DFT results

formula	symmetry	system	theory	remark	surface energy σ [J/m²]
LaFe$_2$H$_6$	P6/mmm, no. 191	(11$\bar{2}$2) surface	r2SCAN	-	0.89
MgAl2GeN4	I-42m	(103) surface	r2SCAN	-	2.61
L12 Fe$_3$Ga	-	(110) surface	r2SCAN	-	2.28
orthorhombic SiSe2	Ibam	(210) surface	r²SCAN+rVV10	-	0.13
P-Ti$_3$AlC	-	(100) surface	r2SCAN	-	2.07
Li$_2$MnSiS$_4$	I$\bar{4}$, no. 82	(100) surface	r2SCAN	-	0.66
Cu$_2$Cd$_3$P$_{10}$	R3m, no. 160	(11$\bar{2}$0) surface	r2SCAN	-	0.71
KAg$_9$Al$_2$	I4$_1$/amd, no. 141	(112) surface	r2SCAN	-	0.83
Ca2Pt12Si7	P-3	(21-31) surface	r2SCAN	-	1.24
BaIr$_2$In$_3$	Cmcm, no. 63	(310) surface	r²SCAN+rVV10	-	1.14
Ba2HfTiO6	P4mm	(110) surface	r2SCAN	-	1.18
chalcopyrite CdSnSb$_2$	-	(101) surface	r²SCAN+rVV10	-	0.61
tantalum monoboride (TaB)	Cmcm, no. 63	(010) surface, another termination	r2SCAN	-	4.10
Ca$_2$IrO$_5$	Pnma, no. 62	(100) surface	r²SCAN+rVV10	perhaps lowered by a distortion	1.05
MnFe$_7$	Im$\bar{3}$m, no. 229	(110) surface	r2SCAN	-	2.29
Co2GaAl	P4/mmm	(110) surface	r2SCAN	-	1.92
CaW3O9	Cmcm	(001) surface	r2SCAN	-	1.07
Ca$_2$Pd$_3$Cu	R$\bar{3}$m, no. 166	(11$\bar{2}$3) surface	r2SCAN	-	1.14
H5As3O10	P-1	(010) surface	r²SCAN+rVV10	-	0.31
FeCoB$_2$	Pmc2$_1$, no. 26	(112) surface	r2SCAN	-	2.45
ZnTa$_2$N$_4$	Fd$\bar{3}$m, no. 227	(311) surface	r2SCAN	-	1.73
antimony monoiodide (SbI)	C2/m, no. 12	(20$\bar{3}$) surface	r²SCAN+rVV10	-	0.18
Sr2NiGa	R3m	(0001) surface, no spin	r²SCAN+rVV10	-	0.37
Hf2CoIn	Fm-3m	(210) surface	r2SCAN	-	1.84
BaCuSn$_2$	Cmcm, no. 63	(100) surface	r2SCAN	-	0.69
SrPd$_2$Bi$_2$	P2$_1$/m, no. 11	(103) surface	r2SCAN	-	0.64
CaAsP$_2$	P$\bar{1}$, no. 2	(010) surface	r2SCAN	-	0.44
BaSbO$_3$	Fm$\bar{3}$m, no. 225	(110) surface	r2SCAN	-	0.53
AgZnInTe3	Cm	(100) surface	r²SCAN+rVV10	may be polar	0.48
FeGe	C2/m	(31-2) surface	r2SCAN	-	1.32
LiBH$_3$	P2$_1$/c, no. 14	(010) surface	r²SCAN+rVV10	-	0.34
RbAg$_3$Te$_2$	C2/m, no. 12	(110) surface	r2SCAN	-	0.29